PBEsol on r2SCAN+rVV10 geometries predicts that a free-standing wurtzite (P6_3mc) GaN(10-10) slab with 6 cation layers (2×1 cell, bare, 1 In_Ga per 33 Å² cell, dopants in the second cation layer) (remark: the same calculation in r2SCAN+rVV10 missed its lab check) has a segregation energy from the film's middle (negative if favorable) of -0.085 eV per In.
r2SCAN on r2SCAN+rVV10 geometries predicts that a free-standing (101) film of 6 cation layers cut from anatase (I41/amd) TiO2 (2×1 cell, bare, doped with 2 In for Ti and 1 O vacancy per 39 Å² cell, dopants in the second cation layer) (remark: the same calculation in r2SCAN+rVV10 missed its lab check) has a segregation energy from the film's middle (negative if favorable) of -0.030 eV per In.
r2SCAN on r2SCAN+rVV10 geometries predicts that a free-standing wurtzite (P6_3mc) AlN(0001) slab with 7 cation layers (2×2 cell, 3 pairs of OH⁻ (+ face) and H⁺ (− face), 1 Al → In per 33 Å² cell, dopants in the outermost cation plane at the − face) (remark: the same calculation in r2SCAN+rVV10 missed its lab check) has a segregation energy from the film's middle (negative if favorable) of -0.064 eV per In.